| compound | space group | functional | size of the spin moment per cobalt atom with spin-orbit interaction included [Bohr magnetons] |
|---|---|---|---|
| ScHf2Co4Ge4 | Immm | r2SCAN meta-GGA | 0.95 |